Relaxed structures from a DFT study of interstitial O near the interface of amorphous HfO2 on amorphous InGaZn4O7

They can include metastable forms and reference structures, such as a clean host or a free molecule. Learned potentials proposed many of the starting structures, and made any amorphous part.

A periodic cell (Ga22Hf80In22O315Zn88, charge +2), relaxed in HSE06:
527
Lattice="11 11 0 -11 11 0 0 0 26.5684" pbc="T T T"
O -6.594 8.604 0.077
O 4.548 8.684 0.289
O 0.015 7.136 0.581
O 6.775 8.809 0.56
O 2.951 17.468 0.621
O -0.047 18.141 0.581
O 2.982 6.53 0.671
In 1.374 2.493 0.848
O -4.188 8.966 0.856
O -1.237 9.494 0.862
In 1.555 13.479 0.889
O -1.497 20.489 0.953
Zn -0.035 21.787 0.988
Zn -3.648 7.098 1.076
O 5.608 8.281 1.14
Zn 0.234 10.761 1.066
Zn -3.457 17.664 1.083
O -9.204 9.992 1.214
O -4.836 5.567 1.31
Zn -8.182 8.389 1.308
Zn -5.069 12.71 1.345
O -4.866 16.362 1.344
O 5.368 11.013 1.401
Zn 5.798 12.892 1.444
O 1.298 4.464 1.461
O 1.948 9.955 1.536
In -2.981 10.489 1.542
O -5.886 10.932 1.465
O 1.314 15.453 1.459
Zn 2.708 8.261 1.629
In 7.683 10.459 1.667
Zn 4.393 17.013 1.932
O -0.247 1.548 2.031
Zn 4.408 5.901 2.027
O -0.06 12.556 2.037
Zn -7.741 11.04 2.065
Zn 3.521 10.983 2.093
Zn -0.839 7.895 2.19
Zn -0.894 18.948 2.219
O -3.115 12.387 2.287
Zn -5.464 9.164 2.41
O 7.673 12.35 2.509
O -8.466 12.812 2.454
O 2.735 12.781 2.483
O -5.6 14.027 2.623
O 5.358 14.315 2.612
O -2.143 4.061 2.725
Zn -4.1 4.42 2.717
O -2.116 15.065 2.705
Zn -4.104 15.173 2.74
O -2.587 18.124 2.713
Ga -1.793 2.286 2.84
O -2.57 7.205 2.774
O -6.795 7.851 2.773
Ga -1.64 13.322 2.767
O 3.997 7.603 2.975
Zn 1.434 5.08 3.23
Zn 1.456 16.174 3.206
O -3.981 9.934 3.54
O 3.445 5.232 3.637
O 6.968 9.767 3.638
O 3.432 16.474 3.623
Zn 0.914 1.805 3.702
O 0.115 6.466 3.692
Zn 5.349 8.719 3.668
Zn 1.053 12.776 3.718
In -7.303 14.079 3.727
O 0.094 17.47 3.69
In 3.717 14.243 3.761
O -0.766 9.145 3.922
O -7.079 10.598 3.95
O 4.107 10.382 4.011
O -0.738 20.126 3.97
In -1.967 5.673 4.14
In -2.002 16.673 4.125
Zn 5.85 11.326 4.348
O 1.662 3.454 4.446
Zn -2.844 8.633 4.393
Zn -5.267 11.203 4.371
O 1.723 14.508 4.41
O -1.005 12.839 4.508
Ga 3.695 18.152 4.471
O -1.071 1.832 4.554
O -3.928 4.878 4.647
O -3.963 15.851 4.608
O 2.199 19.338 4.631
Ga 3.438 6.847 4.717
O 2.13 8.326 4.654
Zn 8.306 8.814 4.727
Zn -0.901 10.917 4.711
Ga 0.349 7.931 4.805
Zn 10.201 10.909 4.783
Ga 0.42 18.887 4.811
O 5.01 13.056 5.025
O -9.742 11.292 5.12
O 1.345 11.282 5.09
O -6.035 13.056 5.094
Ga -8.262 10.042 5.176
Ga 2.753 9.988 5.176
O 5.073 7.527 5.458
Zn -4.688 14.355 5.521
Zn 6.355 14.361 5.517
O -2.723 7.182 5.662
O -5.946 7.411 5.658
O -2.776 18.157 5.691
Zn 1.013 4.637 5.898
O -0.977 4.943 5.879
Zn 0.983 15.629 5.918
O -1.017 15.916 5.859
Zn -4.529 17.159 6.031
Zn -1.454 3.044 6.133
Zn -4.499 6.144 6.1
O 8.873 10.337 6.108
O -2.11 10.42 6.125
Zn -1.453 14.014 6.097
O 2.416 6.036 6.206
O 6.017 10.828 6.343
O -4.987 10.845 6.355
O 2.224 16.997 6.441
O 0.079 7.899 6.617
O 0.011 18.893 6.589
Ga 1.169 1.36 6.661
Ga 1.201 12.314 6.652
O -3.257 13.417 6.737
O 7.754 13.388 6.737
Zn -5.652 8.988 6.763
Zn -6.357 12.242 6.803
Zn 4.689 12.279 6.776
Zn 5.293 8.966 6.862
O 3.3 9.485 6.903
O -7.625 9.63 6.872
Ga -3.334 11.509 6.943
O 0.45 13.945 6.926
O 5.331 15.503 6.9
O -5.633 15.599 6.894
O 0.443 2.999 6.955
Ga 7.673 11.478 6.951
In -1.566 6.559 7.337
In -1.571 17.518 7.338
Zn -0.843 9.56 7.365
O 2.87 12.103 7.403
O -8.185 12.174 7.446
Zn -0.781 20.539 7.434
Zn 3.659 16.255 7.5
Zn 3.685 5.255 7.551
Zn 1.967 7.672 7.594
O 0.045 0.324 7.697
O 0.132 11.26 7.713
Zn 1.811 18.474 7.71
O -3.394 5.528 7.99
O -3.343 16.494 8.05
O -4.686 8.331 8.364
O 6.248 8.29 8.405
In -4.417 14.673 8.431
In 6.551 14.665 8.449
Ga -8.345 10.442 8.469
Ga 2.673 10.454 8.504
O 5.252 13 8.506
O -5.775 13.051 8.501
Zn 0.611 3.895 8.744
O -0.332 5.586 8.743
O -1.652 8.391 8.741
O 7.687 11.222 8.749
Zn 0.654 14.881 8.718
O -0.27 16.597 8.727
O 3.447 6.873 8.768
O -3.339 11.264 8.752
O -1.632 19.373 8.778
O 1.396 20.093 8.783
O 2.58 4.154 8.932
O 1.462 9.096 8.885
O 2.615 15.12 8.937
O 3.455 17.891 8.906
Zn -7.711 13.349 9.213
Zn 3.334 13.34 9.224
Ga 0.232 0.922 9.44
Ga 0.251 11.922 9.44
Zn -6.387 8.348 9.477
In -4.26 6.46 9.629
O 4.194 10.233 9.636
O -6.823 10.25 9.608
Zn 5.749 11.515 9.639
Zn -5.28 11.56 9.62
In -4.255 17.479 9.627
Zn 4.553 8.293 9.682
O -0.323 2.589 9.83
In 7.709 9.332 9.843
In -3.342 9.354 9.808
O -8.977 11.741 9.838
O 2.052 11.79 9.828
O -0.313 13.591 9.805
O 5.361 15.892 10.038
O -5.667 15.94 10.051
In -0.129 8.945 10.259
In -0.065 19.954 10.341
O -0.902 10.885 10.368
O 10.1 10.888 10.389
Zn -2.761 12.36 10.439
Zn 8.282 12.358 10.427
O -3.659 14.131 10.415
O 7.384 14.125 10.404
In 3.29 5.554 10.451
Ga -0.729 5.934 10.477
In 3.31 16.492 10.476
Ga -0.706 16.931 10.461
O -2.571 6.115 10.892
O -4.948 7.988 10.863
O 6.226 8.047 10.922
O -2.549 17.121 10.878
O -6.96 13.112 11.043
O 0.559 18.125 11.048
O 0.48 7.166 11.078
O -4.124 10.998 11.094
O 6.945 11.006 11.107
O 4.095 13.092 11.051
Zn 5.591 14.344 11.38
Zn -5.456 14.373 11.365
O -2.093 8.884 11.48
In -7.676 10.984 11.542
O -2.006 19.872 11.518
Zn -2.553 4.264 11.642
O 3.735 7.336 11.578
In 3.334 11.017 11.553
Zn -2.567 15.274 11.627
O -0.534 4.569 11.717
O -0.567 15.564 11.708
Zn -0.235 2.628 11.787
Zn -0.227 13.636 11.763
O -9.407 9.796 11.93
O 1.578 9.915 11.971
Zn 2.019 8.054 12.113
O 2.305 15.606 12.093
O 3.723 17.889 12.108
O 2.41 4.714 12.161
Zn -1.563 10.631 12.235
Zn 2.067 18.945 12.177
Zn 9.419 10.639 12.259
O -1.919 12.607 12.284
O 9.09 12.617 12.313
Zn -8.251 13.701 12.412
Zn 2.763 13.689 12.422
Zn -2.72 18.391 12.531
Zn -2.685 7.398 12.557
Ga -5.828 7.947 12.585
Ga 5.172 8.025 12.586
O -6.297 9.727 12.583
O 4.75 9.826 12.624
Zn -4.64 10.784 12.946
O 1.036 1.849 12.977
Zn 6.415 10.83 12.959
O 1.021 12.883 12.988
Zn 0.569 5.494 13.089
Zn 0.565 16.445 13.075
O -5.855 14.998 13.197
O 5.161 15.025 13.174
O -4.443 7.04 13.429
O 6.513 7.016 13.41
O -7.247 11.932 13.454
O 3.705 12 13.47
O -2.796 4.122 13.567
O -2.812 15.103 13.555
Zn 3.501 16.144 13.621
O 1.457 7.166 13.729
Zn -9.948 10.859 13.704
Zn 1.044 10.904 13.709
Zn 3.49 4.975 13.808
O -4.45 12.609 13.803
O 6.562 12.646 13.803
O 1.383 18.124 13.783
O -1.411 6.674 13.876
O -0.801 9.986 13.875
Ga -2.727 13.275 13.854
Ga 8.291 13.297 13.886
O -1.472 17.671 13.89
O -0.79 20.988 13.895
Zn -4.493 5.098 13.981
Zn -4.498 16.084 13.965
Zn -0.227 8.147 14.313
O -3.84 9.6 14.295
O 7.184 9.585 14.276
Zn -0.265 19.122 14.329
O 2.938 3.144 14.434
O 2.968 14.247 14.432
O -0.055 4.294 14.643
O 4.499 8.16 14.632
Zn -6.92 10.251 14.611
Zn 4.07 10.305 14.598
O -0.067 15.287 14.648
O -6.479 8.209 14.738
Hf -6.182 13.204 14.702
Hf 4.817 13.267 14.681
O -8.81 9.727 14.897
O 2.201 9.755 14.916
Hf 1.097 2.676 15.005
Hf 1.148 13.72 14.988
O -1.707 12.53 15.184
O 9.342 12.56 15.2
Hf -1.723 16.266 15.347
Hf -1.705 5.282 15.359
Hf 2.579 7.729 15.409
Hf -2.259 10.337 15.374
Hf 8.748 10.325 15.383
O 3.118 16.777 15.446
Hf 2.572 18.722 15.426
O 3.057 5.756 15.509
Hf 6.512 7.844 15.505
Hf -4.489 7.856 15.535
O -3.717 5.912 15.618
O -10.026 11.84 15.605
O 0.973 11.885 15.603
O -3.738 16.895 15.609
O -6.227 11.676 16.038
O 4.775 11.709 16.011
O 5.126 14.791 16.044
O 0.642 7.941 16.13
O -2.522 8.358 16.114
O -5.924 14.771 16.051
O -2.533 19.348 16.112
O -2.784 3.784 16.246
O -2.813 14.77 16.238
O 0.64 18.957 16.162
O 7.541 11.482 16.529
O -0.74 10.009 16.608
O -3.459 11.46 16.567
O -0.76 21 16.642
O 1.807 3.293 16.82
O 1.834 14.329 16.822
Hf -9.694 10.269 16.878
Hf 1.314 10.296 16.861
O -5.604 6.571 17.026
O 5.391 6.581 17.004
O -5.121 9.1 17.029
O 5.842 9.116 16.954
O -1.167 6.041 17.149
Hf 3.402 15.631 17.107
O -1.188 17.028 17.14
Hf 3.36 4.607 17.177
O -8.102 8.764 17.199
O 2.901 8.758 17.189
Hf -2.265 13.072 17.218
Hf 8.741 13.08 17.229
Hf -4.394 4.73 17.379
Hf -4.416 15.709 17.363
Hf -0.9 8.058 17.451
Hf -0.909 19.036 17.464
Hf 5.854 11.074 17.647
Hf -5.147 11.061 17.684
O -0.748 14.504 18.047
O -0.747 3.512 18.073
O -9.064 11.685 18.099
O 1.953 11.71 18.074
Hf -6.525 7.926 18.192
Hf 4.479 7.928 18.173
O -0.844 1.035 18.303
O 2.989 6.223 18.348
O -0.849 12.036 18.301
O -3.754 13.858 18.331
O 7.246 13.867 18.327
O 2.983 17.217 18.31
Hf 0.903 2.292 18.529
Hf 0.915 13.307 18.51
O -6.112 15.252 18.511
O 4.892 15.262 18.5
O 0.33 9.406 18.636
O 0.313 20.394 18.661
O -3.31 5.826 18.761
O -3.328 16.817 18.753
O -2.239 8.667 18.921
O -2.264 19.658 18.906
O -6.28 9.876 18.978
O 4.771 9.868 18.964
O -3.504 11.275 19.026
O 7.503 11.285 18.988
O 2.333 3.798 19.205
Hf -1.441 5.099 19.191
O -5.916 12.48 19.223
O 5.101 12.48 19.21
O 2.326 14.786 19.222
Hf -1.448 16.071 19.179
O 0.319 17.864 19.347
O 0.341 6.886 19.366
Hf -1.628 10.604 19.569
Hf 9.361 10.596 19.566
O -5.358 7.427 19.836
O 5.615 7.382 19.824
Hf 1.869 5.688 20.088
Hf -6.814 14.207 20.096
Hf 4.189 14.223 20.084
Hf 1.869 16.678 20.053
Hf -3.346 18.615 20.229
Hf -3.325 7.674 20.285
Hf -3.792 12.968 20.313
Hf 7.205 12.978 20.292
O -2.35 3.635 20.371
Hf 1.08 8.767 20.358
O -2.348 14.611 20.381
Hf 1.05 19.742 20.377
O 0.631 1.997 20.538
O 2.416 10.309 20.548
O 0.639 12.985 20.52
O 2.765 7.574 20.644
O -8.611 10.274 20.626
Hf -6.656 10.956 20.571
Hf 4.374 10.957 20.551
O 2.764 18.567 20.607
O -0.04 4.684 20.732
O -0.054 15.652 20.715
O 8.976 12.117 20.83
O -1.986 6.406 20.928
O -2.014 12.106 20.86
O -1.996 17.376 20.892
O -0.103 10.336 21.054
O -5.098 14.41 21.099
O 5.898 14.389 21.119
O -0.134 21.328 21.063
O 3.59 5.002 21.181
O -7.679 12.647 21.199
O 3.351 12.655 21.184
O 3.574 15.994 21.181
O -2.614 9.51 21.301
O 8.356 9.483 21.28
O -4.845 11.506 21.425
O 6.186 11.491 21.423
Hf -1.004 2.728 21.569
Hf -0.977 13.714 21.565
Hf -6.295 7.391 21.666
Hf 4.691 7.364 21.661
Hf 1.603 11.71 21.831
O -6.287 9.437 21.915
O 4.762 9.406 21.862
Hf -9.439 11.693 21.854
O 6.741 7.896 22.114
O -4.268 7.993 22.148
O -0.022 8.003 22.088
O -0.082 18.973 22.084
O 1.42 5.968 22.346
O 1.384 16.951 22.291
Hf -0.733 5.885 22.438
Hf -0.773 16.868 22.419
O -5.217 5.897 22.627
Hf 6.705 9.953 22.594
O 5.688 5.873 22.731
Hf -4.395 10.042 22.715
O -3.159 13.506 22.674
O 7.893 13.552 22.661
Hf -1.113 9.867 22.835
O -0.176 1.166 22.945
Hf -4.447 15.058 22.946
Hf -1.058 20.855 22.894
O 1.806 3.295 23.011
O 1.715 9.751 22.987
O -0.136 12.14 22.961
O 1.723 14.276 22.992
Hf 6.55 15.081 22.954
Hf 3.02 4.727 23.136
O -9.516 9.732 23.075
Hf 2.929 15.717 23.116
O -0.658 3.945 23.182
O -0.723 14.933 23.19
O 3.548 18.245 23.339
O -2.688 5.488 23.427
O 3.547 7.211 23.367
O -2.747 16.505 23.37
Hf 1.541 7.765 23.475
O 8.294 10.891 23.515
Hf 1.513 18.698 23.479
O -2.703 10.87 23.591
O -6.356 14.478 23.635
O 4.608 14.551 23.63
O -2.128 8.269 23.81
O -8.704 11.976 23.817
O 2.405 12.027 23.775
O -2.222 19.312 23.851
Hf -3.857 7.08 24.082
Hf -3.894 18.06 24.088
O -5.266 11.57 24.215
O 5.729 11.757 24.272
O 6.029 8.951 24.43
Hf 0.564 2.486 24.471
O 0.049 6.736 24.539
O -4.913 8.881 24.481
Hf 0.51 13.495 24.508
O -0.06 17.745 24.487
Hf -3.252 12.514 24.64
Hf 7.815 12.536 24.587
O -0.101 9.586 24.701
Hf -6.983 12.879 24.828
Hf 4.029 12.993 24.841
O 2.419 16.692 24.845
O -0.273 20.684 24.848
Zn -1.849 4.174 24.87
O 2.556 5.626 24.941
O -3.815 14.6 24.947
O 7.172 14.577 24.942
Zn -1.88 15.178 24.892
Hf 1.883 10.48 24.967
O -1.44 2.156 25.097
Hf -9.197 10.428 25.1
O -1.469 13.103 25.111
O -5.38 6.137 25.233
O 5.627 6.184 25.336
O 2.363 8.5 25.276
O 2.155 19.401 25.273
Hf -7.09 7.143 25.438
Hf 3.897 7.113 25.461
O 2.388 2.87 25.634
O 2.354 13.943 25.611
O -0.002 4.127 25.731
Hf -1.118 8.088 25.656
O -7.333 11.019 25.724
O -0.056 15.147 25.724
Hf -1.182 19.082 25.68
O 3.691 11.086 25.775
O -2.759 6.954 25.902
Hf 5.626 10.406 25.866
O -2.756 17.819 25.881
Hf -5.438 10.183 26.015
O 0.741 0.91 26.059
O 0.841 11.874 26.054
Zn -5.124 15.346 26.231
Zn 5.93 15.439 26.237
O -3.747 11.425 26.33
O 7.38 11.362 26.263
O -5.895 13.561 26.335
Hf 1.102 5.629 26.405
O 5.05 13.693 26.396
Hf 1.072 16.642 26.407
